Computed values

[r²SCAN+rVV10] LaNpCl₆ [P-6]: electron density of states mass = 32 m_e, effective density of conduction states at 300 K = 4.6e+21 per cm³, distance to the next conduction band of its spin = 0.00 eV, hole density of states mass = 40 m_e, effective density of valence states at 300 K = 6.4e+21 per cm³, distance to the next valence band of its spin = 0.00 eV
[r2SCAN meta-GGA] Nb₅Mn₃ [P4/mmm]: reflectance (450 nm) = 64 %, reflectance (550 nm) = 64 %, reflectance (633 nm) = 64 %, reflectance (650 nm) = 64 %
[r²SCAN+rVV10] Na2BaNpCl8 [P2/m]: magnetisation = 0.098 T
[r²SCAN+U] CaAgMnCl₆ [P-31c]: mean Bader charge (Ag) = 0.79 e, mean Bader charge (Ca) = 1.60 e, mean Bader charge (Mn) = 1.54 e, mean Bader charge (Cl) = -0.66 e
[r2SCAN meta-GGA] Ti₄Ta₂Ga₃C₃ [C2/c]: elastic constant (C46) = 0.3 GPa
[r2SCAN meta-GGA] Rb₂NaCo(CN)₆ [P2₁/c]: calculated least direct gap = 4.85 eV
[r2SCAN meta-GGA] SrPtH₃ [C2/c]: energy above hull = 12 meV/atom, cohesive energy = 3.56 eV/atom, density = 7.27 g/cm³, formation energy with spin-orbit coupling = -0.653 eV/atom
[r2SCAN meta-GGA] pyrochlore In₂Ru₂O₇: net magnetic moment = 0.00 μB per atom
[r²SCAN+U] LiUCl5 [C2/c]: electron density of states mass = 21 m_e, effective density of conduction states at 300 K = 2.4e+21 per cm³, distance to the next conduction band of its spin = 0.00 eV, distance to the conduction bottom of the other spin = 0.99 eV, hole mass = 6.2 m_e, hole density of states mass = 5.5 m_e
[r2SCAN meta-GGA] BaIr₂GeB [I4mm]: states at the Fermi level per eV per atom of its element (Ba 5d) = 0.66, states at the Fermi level per eV per atom of its element (Ir 5d) = 0.51, states at the Fermi level per eV per atom of its element (Ge 4s) = 0.014, states at the Fermi level per eV per atom of its element (Ge 4p) = 0.41, states at the Fermi level per eV per atom of its element (B 2p) = 0.27
[r2SCAN meta-GGA] Sc₈As₃Te₄S [R-3m]: quadrupole coupling size (S) = 0.625 MHz, highest NQR line (S) = 0.313 MHz
[r²SCAN+rVV10] C₇H₉NO₂ [P-1]: energy above hull = 190 meV/atom, cohesive energy = 4.76 eV/atom, density = 1.50 g/cm³